PBEsol run on GeSiO4 (space group Pmn21), +1.5% shear strain between [001] and [100] (remark: without LO-TO splitting) finished: highest optical phonon frequency at Γ = 894 cm⁻¹
PBE run on NaGdO2 (space group No. 141), +2% biaxial strain in the (001) plane (remark: without LO-TO splitting) finished: highest optical phonon frequency at Γ = 402 cm⁻¹
MACE-MPA-0+D3(BJ) (machine-learned potential) run on ordered HfGe0.5Si0.5O4 (space group No. 160) (remark: without LO-TO splitting) finished: highest optical phonon frequency at Γ = 985 cm⁻¹
PET-OMAD-S (machine-learned potential) run on Ti2MoPt (space group Fm-3m) (remark: without LO-TO splitting) finished: highest optical phonon frequency at Γ = 250 cm⁻¹
SevenNet-0 (machine-learned potential) run on HfNbN2 (space group P-6m2) (remark: without LO-TO splitting) finished: highest optical phonon frequency at Γ = 604 cm⁻¹
r2SCAN+D3(BJ) run on HgBr2 (space group P42/nmc), -2% biaxial strain in the (001) plane (remark: without LO-TO splitting) finished: highest optical phonon frequency at Γ = 171 cm⁻¹
PET-OMat-S (machine-learned potential) run on TaMoCo6 (space group No. 123) (remark: without LO-TO splitting) finished: highest optical phonon frequency at Γ = 252 cm⁻¹
WC run on NiClI, 2D sheet (remark: without LO-TO splitting) finished: highest optical phonon frequency at Γ = 234 cm⁻¹
GFN1-xTB (tight binding) run on SnSi4C5 (space group P3m1), +0.8% biaxial strain in the (0001) plane (remark: without LO-TO splitting) finished: highest optical phonon frequency at Γ = 856 cm⁻¹
PET-OMat-S (machine-learned potential) run on LaNi2SnGe (space group I4mm) (remark: without LO-TO splitting) finished: highest optical phonon frequency at Γ = 240 cm⁻¹
PBEsol run on Al4PSb2As (space group Pmm2), at 8 GPa (remark: without LO-TO splitting) finished: highest optical phonon frequency at Γ = 446 cm⁻¹
MACE-MPA-0 (machine-learned potential) run on SrPbHf2O6 (space group No. 25) (remark: without LO-TO splitting) finished: highest optical phonon frequency at Γ = 752 cm⁻¹